{"compound": "Mn3IrC", "space_group": "P-4m2", "method": "DFT-PBE", "electronic DOS in a window of about ±0.4 eV centered on the Fermi energy [states/eV per atom]": 0.758, "max. atomic spin moment m_s [μ_B]": 2.286}
{"compound": "LaNiIn2", "space_group": "Cmmm", "method": "DFT-PBE", "theoretical electronic band gap [eV]": 0.00}